Computed values

Q: What does DFT (r2SCAN) give for a neutral W-on-Mo antisite (next to 4 Nb and 4 W) in Nb2W3Mo2 (R3m) (28-atom cell, from the pure elements) (remark: doubtful: it includes the strain energy of another functional's geometry)?
A: The ΔE_f is 0.11 eV.

Q: What does DFT-PBE give for Hf2Mn (Fd-3m)?
A: The electronic DOS in a window of about ±0.4 eV centered on the Fermi energy is 0.874 states/eV per atom.

Q: What does DFT (r2SCAN) give for SnSiGeO6 (P1)?
A: The average distance between Sn and its 4 nearest neighbours is 1.941 Å.

Task: estimate the PET-OMAD-S+D3(BJ) (machine-learned potential) result for an ultrathin sheet of Al4Te2SeS.
Answer: enthalpy of formation -0.34 eV per atom

Q: What does rev-vdW-DF2 give for a sheet of SnSb2Te4 (R-3m) (2 layers)?
A: The mean nearest-neighbour distance is 3.078 Å, the thickness between the outermost atoms is 25.02 Å and the average spacing between neighboring layers is 13.89 Å.

Task: estimate the DFT-PBE result for the (110) facet of SiO2 (I-4) (12.5 Å film).
Answer: surface energy 1.57 J m-2
Measurements on SiO2 (amorphous) find a mean surface energy of 0.259 J/m² (296 K, surface in air, HF solution calorimetry).

Q: What does DFT-PBE give for the platinum nickel germanide PtNiGe2 (P4mm) (remark: doubtful: the average over energy may be far from the value at the Fermi level itself, and can even change the other way)?
A: The electronic DOS in a window of about ±0.4 eV centered on the Fermi energy is 0.265 states/eV per atom.

Q: What does DFT-PBE give for neutral Vac_O (site 2 of 4) in gallium niobium oxide GaNbO4 (Pmc2_1) (24-atom cell)?
A: The calculated largest eigenvalue gap in the neighborhood of the Fermi level is 1.091 eV and the calculated electronic gap between occupied and empty levels is 0.807 eV.

Task: estimate the DFT-PBEsol result for the (11-20) surface of Ga2NAs (P3m1) (3.6 Å film).
Answer: electron affinity (EA) 3.29 eV

Task: estimate the DFT (LDA) result for the (100) facet of lanthanum nickel germanide LaNi2Ge2 (I4/mmm) (6.2 Å film) (remark: doubtful: it includes the strain energy of another functional's geometry).
Answer: surface energy 1.59 J m-2

Task: estimate the HSE03 result for P_Se in MoSSe (P-6m2) (1 in 8) (remark: doubtful).
Answer: total spin moment m_s of the cell 0.500 μ_B and maximum site-projected spin moment 0.108 μ_B

Task: estimate the vdW-DF2 result for neutral Vac_S (next to 2 Hf and 1 Zr) in hafnium zirconium titanium sulfide Hf2ZrTiS8 (P2/m) (24-atom cell) (remark: doubtful: the moment doesn't fit the electron count, so bands are partly filled on this k-mesh).
Answer: total spin moment m_s of the cell 1.094 μ_B and maximum site-projected spin moment 0.336 μ_B

Q: What does r2SCAN+D3(BJ)-ATM give for W2MoSi4Ge2 (C2)?
A: The volume per atom is 13.8 Å³ per atom.

Q: What does PBE+D3(BJ) give for BiAsF10 (P4/m)?
A: The Hill shear modulus is 13.98 GPa, the aggregate Young's modulus Y (VRH) is 34.02 GPa, the highest zone-center phonon frequency of the computed cell is 741.9 1/cm and the VRH Poisson's ratio is 0.217.

Task: estimate the DFT (LDA) result for S_Br (site 2 of 2) in Li3Cl2Br (P3m1) (1 in 8) (remark: doubtful: it includes the strain energy of another functional's geometry).
Answer: substitutional energy 3.10 eV

Q: What does DFT (LDA) give for neutral B_i in bismuth arsenide BiAs (R3m) (32-atom cell, As-rich) (remark: doubtful: it includes the strain energy of another functional's geometry)?
A: The ΔE_f is 2.56 eV.